Task: estimate the BEEF-vdW on rescaled rev-vdW-DF2 geometries result for F substituting for one Si atom at a depth of 1.5 Å in Si-terminated CoSi2(111) (remark: the same calculation in rev-vdW-DF2 missed its lab check on pure metals; the thin clean slab is slightly more stable with its upper planes slid; metastable, as the impurity lies over 1 eV lower away from the site).
Answer: substitution energy (F taken from gaseous HF minus ½ H2, Si returned to solid Si) 2.99 eV and segregation energy (from the like site 6.1 Å deep, negative if this site is favored) 0.22 eV

Task: estimate the r2SCAN+rVV10 on rescaled rev-vdW-DF2 geometries result for one Ag atom filling a single Cu vacancy 3.5 Å beneath the Al-terminated (001) facet of CuAl2 (θ) (remark: the same calculation in rev-vdW-DF2 missed its lab check on pure metals).
Answer: substitution energy (Ag taken from solid Ag, Cu returned to solid Cu) 0.97 eV

Q: What does BEEF-vdW on rescaled rev-vdW-DF2 geometries give for substitutional Ru at the Ni site 0.2 Å below the Al/Ni-terminated NiAl(110) surface (remark: the same calculation in rev-vdW-DF2 missed its lab check on pure metals)?
A: The substitution energy (Ru taken from solid Ru, Ni returned to ferromagnetic solid Ni) is 0.12 eV and the segregation energy (from the like site 4.2 Å deep, negative if this site is favored) is 0.17 eV.

Q: What does BEEF-vdW on rescaled rev-vdW-DF2 geometries give for substitutional C at a site 4.4 Å below the Ru(10-11) surface (C moves off-site on relaxation) (remark: the same calculation in rev-vdW-DF2 missed its lab check on pure metals)?
A: The substitution energy (C taken from gaseous CH4 minus 2 H2, Ru returned to solid Ru) is 4.53 eV.